DFT results

Ag2BeSiO4 [Pca21]
functional: hybrid DFT (HSE06)
magnetic moment: 0.00 Bohr magnetons per atom

CuHgInTe3 [Cm]
functional: r2SCAN+rVV10
crystal elongation from the Wulff construction: 1.11
flatness of the equilibrium crystal shape: 1.026
average surface energy γ_avg of the Wulff particle: 0.42 J m-2
formation energy of a 5-nanometer particle: -0.167 eV atom⁻¹
equilibrium crystal shape (ECS) sphericity Ψ: 0.93

CuHg2InS4 [I-4]
functional: DFT (r2SCAN)
V/N: 23.5 Å³/atom

GaSm3O6 [Cmc21, #36]
functional: DFT (r2SCAN)
bulk modulus K: 145 GPa

YScO3 [Ibca], interstitial Al
functional: the study of a defect (r2SCAN, against HSE06's band edges, with one trapped carrier's self-interaction removed)
ΔE_f of the defect at midgap under optimal growth conditions for its formation: -0.86 eV
formation energy of the interstitial with the Fermi level at midgap, referenced to the pure element: -1.07 eV

AgNaGeO3 [P212121, #19]
functional: the study of doping limits (r2SCAN, against HSE06's band edges)
n-type doping limit below the conduction band minimum: 0.68 eV

SnZnSbP [Cc, #9]
functional: the study of doping limits (r2SCAN, against HSE06's band edges)
n-type doping limit below the conduction band minimum: 0.15 eV
p-type dopability limit above the valence band edge: -0.29 eV

Al2Ru3Si4 [Cmcm, #63]
functional: DFT (r2SCAN)
minimum swap energy ΔE_swap over pairs of unlike atoms: 0.34 eV